Calculated properties

[DFT-PBEsol] hydroxylated (-111) face of monoclinic-phase HfO2 with singly coordinated OH at 2.3 nm⁻² and bridging OH at 2.3 nm⁻², band of the torsion of OH bonded to Hf (one mode per cell) at the reacting site before the step O-H* + O-MoO2Cl* → (O)2MoO2* + HCl (earlier: MoO2Cl2 binds at O-H and loses Cl as HCl), A_cell = 1.3 nm² (remark: such values missed their lab check in r2SCAN+rVV10; other bonds also changed, which the equation doesn't show): harmonic wavenumber = 528 cm-1
[r²SCAN+rVV10] amorphous SiO2 with 4.1 OH per nm², loss peak (mostly the O-H stretch of hydrogen-bonded OH bonded to Si) in the infrared difference spectrum (after less before, reacting groups only, field normal to the surface, 20 cm-1 line width) of the step O-H* + (O)2Hf(NEtMe)2* → (O)3Hf(NEtMe)* + HNEtMe (earlier: Hf(NEtMe)4 binds at O-H and loses NEtMe as HNEtMe, then the grafted group loses NEtMe as HNEtMe to another O-H), 1.5 nm² cell (remark: such values missed their lab check in r2SCAN+rVV10; one small patch, and a learned potential made the glass; the product may have lower forms): harmonic wavenumber = 3602 cm-1
[DFT-PBEsol] amorphous InGaZnO4 with a surface OH density of 6.9 nm⁻², band of the antisymmetric C-H stretch of CH3 bonded to C (6 modes per cell) at the reacting site before the step O-SiH2(NHtBu)* + H2O → O-SiH2(OH)* + tBuNH2 (earlier: SiH2(NHtBu)2 binds at O-H and loses NHtBu as tBuNH2), A_cell = 1.2 nm² (remark: such values missed their lab check in r2SCAN+rVV10; one small patch, and a learned potential made the glass): harmonic wavenumber (intensity-weighted mean) = 3023 cm-1
[r²SCAN+rVV10] β-Si3N4(0001) with 6.0 NH2 and 6.0 NH per nm², band of the wag of NH2 bonded to Hf and Si (mixed with the skeletal bend at Si bonded to four N; the lower in wavenumber of 2 such; one mode per cell) at the reacting site after the step N-HfCl(NH2)2* + NH3 → N-Hf(NH2)3* + HCl (earlier: HfCl4 binds at N-H and loses Cl as HCl, then NH3 replaces the grafted group's Cl with NH2, releasing HCl (twice)), 1.5 nm² cell (remark: such values missed their lab check in r2SCAN+rVV10; the product may have lower forms; less sure, as it couples to atoms that were held): harmonic wavenumber = 773 cm-1